DFT results

- aqueous cleavage of the Ti-N bond of Ti(NH2)3-NHTi(NH2)3 (a cluster model of a nitrogen-rich nitride of Ti) by HF with H3O⁺, reactants plus 3 explicit H2O, preformed etchant complex conc. 1 M, incoming group attaches to the metal first: ωB97M-V/SMD//B3LYP-D4 (remark: this method missed its lab check; the change with temperature is unreliable; the vibrations don't confirm a saddle; a lower path may exist; the metal has fewer neighbors than in many solids, so may react far more easily than its film; the metal may hold too few waters; ωB97M-V's barriers on metals are below measured ones; forms with a further bridge, which can be much lower, were left out) Gibbs free energy of activation ΔG‡ at 80 °C for the greatest climb from the reactants or any previously reached minimum 125.2 kJ mol⁻¹, log10(k_Eyring/s⁻¹) per bond at 80 °C with 1 mol/L pre-associated etchant -5.6
- Si–O bond cleavage in Si(OH)F2-OSiH3 (SiO2 cluster model) by HF with HCl in aqueous solution, 3 extra explicit H2O, [preassociated etchant] = 1 M, associative mechanism: ωB97M-V/SMD//B3LYP-D4 (remark: this method missed its lab check; the change with temperature is unreliable) Gibbs free energy of activation ΔG‡ at 80 °C for the greatest climb from the reactants or any previously reached minimum 55.9 kJ mol⁻¹, log10(k_Eyring/s⁻¹) per bond at 80 °C with 1 mol/L pre-associated etchant 4.6
- breaking of the Ge-O bond in a cluster model of GeO2, GeCl2(OH)-OGeH3, on reaction with OH⁻ in the aqueous phase, 3 added explicit waters, c(etchant) = 1 mol/L, along the associative path: ωB97M-V/SMD//B3LYP-D4 (remark: this method missed its lab check; the change with temperature is unreliable) Gibbs free energy of activation ΔG‡ at 80 °C for the greatest climb from the reactants or any previously reached minimum 59.5 kJ mol⁻¹, log₁₀(k_TST/s⁻¹) per bond (80 °C, [etchant] = 1 M) 4.1
- oxidation of the Si–H bond in Si(OH)3-H by H2O2 in aqueous solution, microsolvated by 3 additional H2O, c(etchant) = 1 mol/L, oxidation in multiple steps: ωB97M-V/SMD//B3LYP-D4 (remark: this method missed its lab check; the change with temperature is unreliable) Gibbs free energy of activation ΔG‡ at 80 °C for the greatest climb from the reactants or any previously reached minimum 140.1 kJ mol⁻¹, log₁₀(k_TST/s⁻¹) per bond (80 °C, [etchant] = 1 M) -7.9
- the aqueous cleavage of the Ge-Si bond of Ge(OSiH3)(SiH3)2-SiH3 (a cluster model of SiGe under its native oxide) by OH⁻, 3 further explicit waters, etchant at 1 mol/L, associative path: ωB97M-V/SMD//B3LYP-D4 (remark: this method missed its lab check; the change with temperature is unreliable; rough, as its top isn't a saddle; ωB97M-V's barriers for Ge and SiGe are far above those from measured etch rates) Gibbs free energy of activation ΔG‡ at 80 °C for the greatest climb from the reactants or any previously reached minimum 102.7 kJ mol⁻¹, log₁₀(k_TST/s⁻¹) per bond (80 °C, [etchant] = 1 M) -2.3
- Si–O bond cleavage in Si(OH)3-OSn(OH)3 (tin silicate cluster model) by H3PO4 in aqueous solution, 3 added explicit waters, c(etchant) = 1 mol/L, along the associative path: ωB97M-V/SMD//B3LYP-D4 (remark: this method missed its lab check; the change with temperature is unreliable; the metal has fewer neighbors than in many solids, so may react far more easily than its film; the metal may hold too few waters; forms with a further bridge, which can be much lower, were left out) Gibbs free energy of activation ΔG‡ at 80 °C for the greatest climb from the reactants or any previously reached minimum 52.9 kJ mol⁻¹, log₁₀(k_TST/s⁻¹) per bond (80 °C, [etchant] = 1 M) 5.0, Gibbs free energy of activation ΔG‡ at 160 °C for the greatest climb from the reactants or any previously reached minimum 54.6 kJ mol⁻¹, log₁₀(k_TST/s⁻¹) per bond (160 °C, [etchant] = 1 M) 6.4
- cleavage of the Ga–O bond in the Ga(OH)2(H2O)–OZn(OH)(H2O)2 cluster (a model of In, Ga, Zn or Sn oxide, e.g. IGZO or ITO) by aqueous HF, microsolvated by 3 extra waters, 1 mol/L etchant, metal binds the entering ligand first: ωB97M-V/SMD//B3LYP-D4 (remark: this method missed its lab check; the change with temperature is unreliable; the metal has fewer neighbors than in many solids, so may react far more easily than its film; the metal may hold too few waters; ωB97M-V's barriers on metals are below measured ones; forms with a further bridge, which can be much lower, were left out) Gibbs free energy of activation ΔG‡ at 80 °C for the greatest climb from the reactants or any previously reached minimum 25.5 kJ mol⁻¹, log₁₀(k_TST/s⁻¹) per bond (80 °C, [etchant] = 1 M) 9.1
- Si(NHSiH3)2(OH)-OSiH3 + OH⁻ reaction in water (Si–O cleavage, silicon oxynitride cluster model), 3 added explicit waters, c(etchant) = 1 mol/L, along the associative path: ωB97M-V/SMD//B3LYP-D4 (remark: this method missed its lab check; the change with temperature is unreliable) Gibbs free energy of activation ΔG‡ at 80 °C for the greatest climb from the reactants or any previously reached minimum 49.3 kJ mol⁻¹, log₁₀(k_TST/s⁻¹) per bond (80 °C, [etchant] = 1 M) 5.6
- the aqueous cleavage of the Si-O bond of Si(OH)3-OSiH3 (a cluster model of SiO2) by HF with acetic acid, 3 further explicit waters, etchant at 1 mol/L, its parts already together, associative path: ωB97M-V/SMD//B3LYP-D4 (remark: this method missed its lab check; the change with temperature is unreliable) Gibbs free energy of activation ΔG‡ at 80 °C for the greatest climb from the reactants or any previously reached minimum 57.8 kJ mol⁻¹, log10(k_Eyring/s⁻¹) per bond at 80 °C with 1 mol/L pre-associated etchant 4.3
- the aqueous cleavage of the Si-O bond of SiH(OSiH3)2-OSiH3 (a cluster model of hydrogen silsesquioxane) by HF with H3O⁺, 3 further explicit waters, etchant at 1 mol/L, its parts already together, associative path: ωB97M-V/SMD//B3LYP-D4 (remark: this method missed its lab check; the change with temperature is unreliable) Gibbs free energy of activation ΔG‡ at 80 °C for the greatest climb from the reactants or any previously reached minimum 86.1 kJ mol⁻¹, log10(k_Eyring/s⁻¹) per bond at 80 °C with 1 mol/L pre-associated etchant 0.1
- breaking of the Si-N bond in a cluster model of SiCN, Si(CH3)3-NHSiH3, on reaction with HF2⁻ in the aqueous phase, 3 added explicit waters, c(etchant) = 1 mol/L, along the associative path: ωB97M-V/SMD//B3LYP-D4 (remark: this method missed its lab check; the change with temperature is unreliable; ωB97M-V's Si-N barriers are far below those from measured etch rates) Gibbs free energy of activation ΔG‡ at 80 °C for the greatest climb from the reactants or any previously reached minimum 86.2 kJ mol⁻¹, log₁₀(k_TST/s⁻¹) per bond (80 °C, [etchant] = 1 M) 0.1
- oxidative reaction of H2SO5 with the Si–H bond of the silicon model cluster Si(SiH3)3–H in aqueous medium, 3 additional explicit water molecules, 1 M preassociated etchant, single-step oxidation: ωB97M-V/SMD//B3LYP-D4 (remark: this method missed its lab check; the change with temperature is unreliable; B3LYP-D4 and ωB97M-V disagree, so the saddle may be misplaced; probably too high, as this functional overestimates saddles with a long O-O bond) Gibbs free energy of activation ΔG‡ at 80 °C for the greatest climb from the reactants or any previously reached minimum 148.7 kJ mol⁻¹, log10(k_Eyring/s⁻¹) per bond at 80 °C with 1 mol/L pre-associated etchant -9.1, Gibbs free energy of activation ΔG‡ at 130 °C for the greatest climb from the reactants or any previously reached minimum 157.0 kJ mol⁻¹, log10(k_Eyring/s⁻¹) per bond at 130 °C with 1 mol/L pre-associated etchant -7.4
- Sn-O bond scission in Sn(OH)3-OSi(OH)3 (Sn silicate cluster model) by H2O2 in water without O-O bond cleavage, microsolvated by 3 extra waters, 1 mol/L etchant, metal binds the entering ligand first: ωB97M-V/SMD//B3LYP-D4 (remark: this method missed its lab check; the change with temperature is unreliable; the metal has fewer neighbors than in many solids, so may react far more easily than its film; the metal may hold too few waters; ωB97M-V's barriers on metals are below measured ones; forms with a further bridge, which can be much lower, were left out) Gibbs free energy of activation ΔG‡ at 80 °C for the greatest climb from the reactants or any previously reached minimum 53.8 kJ mol⁻¹, log₁₀(k_TST/s⁻¹) per bond (80 °C, [etchant] = 1 M) 4.9
- aqueous cleavage of the Si-O bond of Si(CH2SiH3)(OH)2-OSiH3 (a cluster model of a low-k film or a silane's monolayer) by acid hydrolysis with H3O⁺, 3 added explicit waters, c(etchant) = 1 mol/L, along the associative path: ωB97M-V/SMD//B3LYP-D4 (remark: this method missed its lab check; the change with temperature is unreliable; probably too high, as the hydronium must stay beside the bond) Gibbs free energy of activation ΔG‡ at 80 °C for the greatest climb from the reactants or any previously reached minimum 109.7 kJ mol⁻¹, log₁₀(k_TST/s⁻¹) per bond (80 °C, [etchant] = 1 M) -3.4, Gibbs free energy of activation ΔG‡ at 160 °C for the greatest climb from the reactants or any previously reached minimum 125.7 kJ mol⁻¹, log₁₀(k_TST/s⁻¹) per bond (160 °C, [etchant] = 1 M) -2.2
- the aqueous cleavage of the Si-N bond of Si(NHSiH3)3-NH2 (a cluster model of silicon nitride) by H3PO4, 3 further explicit waters, etchant at 1 mol/L, associative path: ωB97M-V/SMD//B3LYP-D4 (remark: this method missed its lab check; the change with temperature is unreliable; ωB97M-V's Si-N barriers are far below those from measured etch rates) Gibbs free energy of activation ΔG‡ at 80 °C for the greatest climb from the reactants or any previously reached minimum 29.7 kJ mol⁻¹, log₁₀(k_TST/s⁻¹) per bond (80 °C, [etchant] = 1 M) 8.5, Gibbs free energy of activation ΔG‡ at 160 °C for the greatest climb from the reactants or any previously reached minimum 46.4 kJ mol⁻¹, log₁₀(k_TST/s⁻¹) per bond (160 °C, [etchant] = 1 M) 7.4
- the aqueous oxidation of the Ge-H bond of GeH2(SiH3)-H (a cluster model of SiGe) by peracetic acid, 3 further explicit waters, etchant at 1 mol/L, one-step oxidation: ωB97M-V/SMD//B3LYP-D4 (remark: this method missed its lab check; the change with temperature is unreliable; B3LYP-D4 and ωB97M-V disagree, so the saddle may be misplaced; probably too high, as this functional overestimates saddles with a long O-O bond; ωB97M-V's barriers for Ge and SiGe are far above those from measured etch rates) Gibbs free energy of activation ΔG‡ at 80 °C for the greatest climb from the reactants or any previously reached minimum 142.4 kJ mol⁻¹, log₁₀(k_TST/s⁻¹) per bond (80 °C, [etchant] = 1 M) -8.2
- aqueous cleavage of the Si-O bond of Si((CH2)3NH2)(OH)2-OSiH3 (a cluster model of a low-k film or a silane's monolayer) by HF, 3 added explicit waters, c(etchant) = 1 mol/L, along the associative path: ωB97M-V/SMD//B3LYP-D4 (remark: this method missed its lab check; the change with temperature is unreliable) Gibbs free energy of activation ΔG‡ at 80 °C for the greatest climb from the reactants or any previously reached minimum 55.0 kJ mol⁻¹, log₁₀(k_TST/s⁻¹) per bond (80 °C, [etchant] = 1 M) 4.7
- the aqueous cleavage of the Al-O bond of [AlF2(H2O)3-OH2]⁺ by water, 3 further explicit waters, in pure water, water exchange: ωB97M-V/SMD//B3LYP-D4 (remark: this method missed its lab check; the change with temperature is unreliable; ωB97M-V's barriers on metals are below measured ones) Gibbs free energy of activation ΔG‡ at 80 °C for the greatest climb from the reactants or any previously reached minimum 37.8 kJ mol⁻¹, base-10 logarithm of the per-bond Eyring rate (s⁻¹) in neat water at 80 °C 7.3, Gibbs free energy of activation ΔG‡ at 160 °C for the greatest climb from the reactants or any previously reached minimum 52.4 kJ mol⁻¹, base-10 logarithm of the per-bond Eyring rate (s⁻¹) in neat water at 160 °C 6.6
- the aqueous cleavage of the Ge-Ge bond of GeH2(GeH3)-GeH3 (a cluster model of germanium) by HCl, 3 further explicit waters, etchant at 1 mol/L, its parts already together, direct path with no adduct: ωB97M-V/SMD//B3LYP-D4 (remark: this method missed its lab check; the change with temperature is unreliable; ωB97M-V's barriers for Ge and SiGe are far above those from measured etch rates) Gibbs free energy of activation ΔG‡ at 80 °C for the greatest climb from the reactants or any previously reached minimum 149.8 kJ mol⁻¹, log10(k_Eyring/s⁻¹) per bond at 80 °C with 1 mol/L pre-associated etchant -9.3
- Si-N cleavage reaction in silicon nitride wet etching by aqueous H2F3⁻ (model cluster Si(NH2)3-NH2), 3 added explicit waters, c(etchant) = 1 mol/L, along the associative path: ωB97M-V/SMD//B3LYP-D4 (remark: this method missed its lab check; the change with temperature is unreliable; ωB97M-V's Si-N barriers are far below those from measured etch rates) Gibbs free energy of activation ΔG‡ at 80 °C for the greatest climb from the reactants or any previously reached minimum 19.7 kJ mol⁻¹, log₁₀(k_TST/s⁻¹) per bond (80 °C, [etchant] = 1 M) 10.0
- NH3-assisted Ga-O hydrolysis step in aqueous etching of Ga2O3 (modeled by the Ga(OH)2(H2O)-OGa(OH)2(H2O) cluster), hydrolytic pathway, 1 M etchant, 3 added explicit waters: ωB97M-V/SMD//B3LYP-D4 (remark: this method missed its lab check; the change with temperature is unreliable; the metal has fewer neighbors than in many solids, so may react far more easily than its film; the metal may hold too few waters; ωB97M-V's barriers on metals are below measured ones; forms with a further bridge, which can be much lower, were left out) Gibbs free energy of activation ΔG‡ at 80 °C for the greatest climb from the reactants or any previously reached minimum 33.0 kJ mol⁻¹, log₁₀(k_TST/s⁻¹) per bond (80 °C, [etchant] = 1 M) 8.0
- ethylenediamine-assisted hydrolysis of the Si–O bond in Si(OH)F2-OSiH3 (SiO2 cluster model) in aqueous solution, 3 added explicit waters, c(etchant) = 1 mol/L, along the associative path: ωB97M-V/SMD//B3LYP-D4 (remark: this method missed its lab check; the change with temperature is unreliable) ΔG‡ at 80 °C (maximum rise in G from the reactants or any prior on- or off-path minimum) 49.7 kJ mol⁻¹, log₁₀(k_TST/s⁻¹) per bond (80 °C, [etchant] = 1 M) 5.5
- acid hydrolysis of the Si–N bond in the silicon nitride cluster model Si(NH2)2F-N(SiH3)2 by H3O⁺ in aqueous solution, 3 added explicit waters, c(etchant) = 1 mol/L, along the associative path: ωB97M-V/SMD//B3LYP-D4 (remark: this method missed its lab check; the change with temperature is unreliable; probably overstates the barrier, as another protonated group would leave first; ωB97M-V's Si-N barriers are far below those from measured etch rates) Gibbs free energy of activation ΔG‡ at 80 °C for the greatest climb from the reactants or any previously reached minimum 49.4 kJ mol⁻¹, log₁₀(k_TST/s⁻¹) per bond (80 °C, [etchant] = 1 M) 5.6, Gibbs free energy of activation ΔG‡ at 160 °C for the greatest climb from the reactants or any previously reached minimum 54.3 kJ mol⁻¹, log₁₀(k_TST/s⁻¹) per bond (160 °C, [etchant] = 1 M) 6.4
- reaction of the OH⁻ ion with Si(GeH3)2(OH)-H (a cluster model of SiGe) in water that breaks the Si-H bond, 3 added explicit waters, c(etchant) = 1 mol/L, along the associative path: ωB97M-V/SMD//B3LYP-D4 (remark: this method missed its lab check; the change with temperature is unreliable) Gibbs free energy of activation ΔG‡ at 80 °C for the greatest climb from the reactants or any previously reached minimum 59.2 kJ mol⁻¹, log₁₀(k_TST/s⁻¹) per bond (80 °C, [etchant] = 1 M) 4.1
- the aqueous oxidation of the Ga-As bond of Ga(OH)2(H2O)-AsH2 (a cluster model of GaAs) by H2O2 with H3O⁺, 3 further explicit waters, etchant at 1 mol/L, its parts already together, multistep oxidation: ωB97M-V/SMD//B3LYP-D4 (remark: this method missed its lab check; the change with temperature is unreliable; B3LYP-D4 and ωB97M-V disagree, so the saddle may be misplaced; probably too high, as this functional overestimates saddles with a long O-O bond; the metal has fewer neighbors than in many solids, so may react far more easily than its film; the metal may hold too few waters; ωB97M-V's barriers on metals are below measured ones) Gibbs free energy of activation ΔG‡ at 80 °C for the greatest climb from the reactants or any previously reached minimum 120.4 kJ mol⁻¹, log10(k_Eyring/s⁻¹) per bond at 80 °C with 1 mol/L pre-associated etchant -4.9
- HF-mediated Si–N bond scission in the SiCN model cluster Si(CH3)(NH2)2-NHSiH3 in water, 3 added explicit waters, c(etchant) = 1 mol/L, along the associative path: ωB97M-V/SMD//B3LYP-D4 (remark: this method missed its lab check; the change with temperature is unreliable; probably overstates the barrier, as another protonated group would leave first; ωB97M-V's Si-N barriers are far below those from measured etch rates) ΔG‡ at 80 °C (maximum rise in G from the reactants or any prior on- or off-path minimum) 66.5 kJ mol⁻¹, log₁₀(k_TST/s⁻¹) per bond (80 °C, [etchant] = 1 M) 3.0
- Si–O bond cleavage in Si(OSiH3)2(OH)-OSiH3 (SiO2 cluster model) by HF with H3PO4 in aqueous solution, 3 extra explicit H2O, [preassociated etchant] = 1 M, associative mechanism: ωB97M-V/SMD//B3LYP-D4 (remark: this method missed its lab check; the change with temperature is unreliable) Gibbs free energy of activation ΔG‡ at 80 °C for the greatest climb from the reactants or any previously reached minimum 73.9 kJ mol⁻¹, log10(k_Eyring/s⁻¹) per bond at 80 °C with 1 mol/L pre-associated etchant 1.9, Gibbs free energy of activation ΔG‡ at 160 °C for the greatest climb from the reactants or any previously reached minimum 92.1 kJ mol⁻¹, log10(k_Eyring/s⁻¹) per bond at 160 °C with 1 mol/L pre-associated etchant 1.8
- H3PO4-mediated Si–N bond scission in the SiCN model cluster Si(NH2)3-NHCH3 in water, 3 added explicit waters, c(etchant) = 1 mol/L, along the associative path: ωB97M-V/SMD//B3LYP-D4 (remark: this method missed its lab check; the change with temperature is unreliable; probably overstates the barrier, as another protonated group would leave first; ωB97M-V's Si-N barriers are far below those from measured etch rates) Gibbs free energy of activation ΔG‡ at 80 °C for the greatest climb from the reactants or any previously reached minimum 45.5 kJ mol⁻¹, log₁₀(k_TST/s⁻¹) per bond (80 °C, [etchant] = 1 M) 6.1, Gibbs free energy of activation ΔG‡ at 160 °C for the greatest climb from the reactants or any previously reached minimum 44.7 kJ mol⁻¹, log₁₀(k_TST/s⁻¹) per bond (160 °C, [etchant] = 1 M) 7.6
- aqueous cleavage of the Si-O bond of Si(OSiH3)2(SiH3)-OSiH3 (a cluster model of silicon's native oxide) by HF, 3 added explicit waters, c(etchant) = 1 mol/L, along the associative path: ωB97M-V/SMD//B3LYP-D4 (remark: this method missed its lab check; the change with temperature is unreliable) Gibbs free energy of activation ΔG‡ at 80 °C for the greatest climb from the reactants or any previously reached minimum 69.5 kJ mol⁻¹, log₁₀(k_TST/s⁻¹) per bond (80 °C, [etchant] = 1 M) 2.6
- aqueous cleavage of the Hf-O bond of Hf(OH)3-OZr(OH)3 (a cluster model of doped or mixed HfO2) by HF2⁻, microsolvated by 3 extra waters, 1 mol/L etchant, metal binds the entering ligand first: ωB97M-V/SMD//B3LYP-D4 (remark: this method missed its lab check; the change with temperature is unreliable; the metal has fewer neighbors than in many solids, so may react far more easily than its film; the metal may hold too few waters; ωB97M-V's barriers on metals are below measured ones; forms with a further bridge, which can be much lower, were left out) Gibbs free energy of activation ΔG‡ at 80 °C for the greatest climb from the reactants or any previously reached minimum 58.0 kJ mol⁻¹, log₁₀(k_TST/s⁻¹) per bond (80 °C, [etchant] = 1 M) 4.3
- aq. ClO⁻ oxidation of Si(SiH3)F2-SiH3 (Si-Si bond, Si cluster model), microsolvated by 3 additional H2O, c(etchant) = 1 mol/L, oxidation in multiple steps: ωB97M-V/SMD//B3LYP-D4 (remark: this method missed its lab check; the change with temperature is unreliable; rough, as its top isn't a saddle) ΔG‡ at 80 °C (maximum rise in G from the reactants or any prior on- or off-path minimum) 46.7 kJ mol⁻¹, log₁₀(k_TST/s⁻¹) per bond (80 °C, [etchant] = 1 M) 6.0